Calculated properties

Calculations on Rb2VO(P2O7) (space group P212121) with r2SCAN+U yield an effective valence band density of states (300 K) of 9.2e+20 cm⁻³, an energy separation to the next valence band of the same spin of 0.00 eV and an energy offset to the valence-band maximum of the other spin channel of 1.43 eV. Calculations on CsPb2NpCl8 (space group P-1) with r2SCAN+rVV10 yield an effective valence band density of states (300 K) of 9.1e+20 cm⁻³, an energy separation to the next valence band of the same spin of 0.07 eV and an energy offset to the valence-band maximum of the other spin channel of 2.14 eV. Calculations on NaTlUCl6 (space group P-31c) with r2SCAN+U yield an effective valence band density of states (300 K) of 4.3e+20 cm⁻³, an energy separation to the next valence band of the same spin of 0.00 eV and an energy offset to the valence-band maximum of the other spin channel of 0.76 eV. Calculations on SrUO3 (space group Pnma) with r2SCAN+U yield an effective valence band density of states (300 K) of 6.6e+19 cm⁻³, an energy separation to the next valence band of the same spin of 0.05 eV and an energy offset to the valence-band maximum of the other spin channel of 2.98 eV. Calculations on BaCuV2O7 (space group Pnma) with r2SCAN yield an effective valence band density of states (300 K) of 1.6e+21 cm⁻³, an energy separation to the next valence band of the same spin of 0.00 eV and an energy offset to the valence-band maximum of the other spin channel of 0.18 eV. With r2SCAN+U, we obtain for Tl2InVF6 (space group P-1) an effective valence band density of states (300 K) of 1e+21 cm⁻³, an energy separation to the next valence band of the same spin of 0.01 eV and an energy offset to the valence-band maximum of the other spin channel of 0.56 eV. With r2SCAN, we obtain for Cu2U3S7 (space group P63) an effective valence band density of states (300 K) of 8.8e+19 cm⁻³, an energy separation to the next valence band of the same spin of 0.00 eV and an energy offset to the valence-band maximum of the other spin channel of 0.21 eV. Calculations on Cs2UCl6 (space group P-3m1) with r2SCAN+U yield an effective valence band density of states (300 K) of 3e+20 cm⁻³, an energy separation to the next valence band of the same spin of 0.07 eV and an energy offset to the valence-band maximum of the other spin channel of 1.56 eV. With r2SCAN+rVV10, we obtain for Tl3YNp2Se6 (space group C2/m) an effective valence band density of states (300 K) of 3.9e+19 cm⁻³, an energy separation to the next valence band of the same spin of 0.00 eV and an energy offset to the valence-band maximum of the other spin channel of 0.68 eV. With r2SCAN, we obtain for La15GdO24 (space group C2) an effective valence band density of states (300 K) of 2.2e+20 cm⁻³, an energy separation to the next valence band of the same spin of 0.01 eV and an energy offset to the valence-band maximum of the other spin channel of 0.01 eV. Calculations on Cu2NbV3(PO4)6 (space group P1) with r2SCAN+U yield an effective valence band density of states (300 K) of 1.1e+21 cm⁻³, an energy separation to the next valence band of the same spin of 0.22 eV and an energy offset to the valence-band maximum of the other spin channel of 1.08 eV. With r2SCAN, we obtain for NaPdAlF6 (space group P-31c) an effective valence band density of states (300 K) of 1.8e+21 cm⁻³, an energy separation to the next valence band of the same spin of 0.00 eV and an energy offset to the valence-band maximum of the other spin channel of 0.35 eV.